Calculated properties

CuSn4 (Ccce, No. 68) was studied in LDA (remark: doubtful: it includes the strain energy of another functional's geometry), where its formation enthalpy equals 0.08 eV per atom.

α-cristobalite GeO2 (P41212, No. 92) was studied in vdW-DF (remark: doubtful: it includes the strain energy of another functional's geometry), where its formation enthalpy equals -1.42 eV per atom. When GeO2 (hexagonal, P3121) is measured, the formation enthalpy is -551 kJ/mol (298 K).

CsAlBr4 (Pnma, No. 62) was studied in PET-OMAD-S (machine-learned potential), where its formation enthalpy equals -1.55 eV per atom.

GeSi2O6 (C222) was studied in PBE, where its formation enthalpy equals -2.37 eV per atom.

HfZr2CN2 (P3m1, No. 156) was studied in r2SCAN+rVV10 (remark: doubtful: it includes the strain energy of another functional's geometry), where its formation enthalpy equals -1.80 eV per atom.

Within PBEsol, BaPd2PAs (P4/mmm) is found to have a formation enthalpy of -0.79 eV per atom.

Within PET-MAD-S 1.6 (machine-learned potential), Ti4NbRuC3N3 (Pm) is found to have a formation enthalpy of -1.09 eV per atom.

Cd3Zn3S4Se2 (P3m1, No. 156) was studied in PBEsol, where its formation enthalpy equals -0.65 eV per atom.

Mg3HgZn4S8 (R3m, No. 160) was studied in r2SCAN, where its formation enthalpy equals -1.11 eV per atom.

Within PBE+D3(BJ), Bi2Sb2Se3S3 (Cm, No. 8) is found to have a formation enthalpy of -0.36 eV per atom.

Sn3N4 (I-43d, No. 220) was studied in MACE-MPA-0 (machine-learned potential), where its formation enthalpy equals 0.27 eV per atom.

beta-NbNO was studied in PBE (remark: doubtful: it includes the strain energy of another functional's geometry), where its formation enthalpy equals -1.72 eV per atom.

Within MACE-MPA-0 (machine-learned potential), GaBNAs (Pmn21) is found to have a formation enthalpy of -0.17 eV per atom.

Within r2SCAN+rVV10, Fe2PtPd (Cmmm) (remark: doubtful: it includes the strain energy of another functional's geometry) is found to have a formation enthalpy of -0.23 eV per atom.

Within PBE, Al8P4Sb3As (R3m, No. 160) (remark: doubtful: it includes the strain energy of another functional's geometry) is found to have a formation enthalpy of -0.37 eV per atom.

MoSSe (P-3m1, No. 164) was studied in PBE+D3(BJ), where its formation enthalpy equals -0.84 eV per atom.